vdW-DF2 predicts that a substitutional Zn impurity at the Ga site (Zn(Ga)) in rhombohedral NiGaF6 (R-3) (substituted fraction x = 1/4) has an electronic density of states near the Fermi level (within about 0.4 eV) of 0.221 states/eV per atom, a spin polarization near EF of 96.33 %, a total spin magnetic moment of the cell of 3 Bohr magnetons and a maximum local spin moment of 0.780 Bohr magnetons.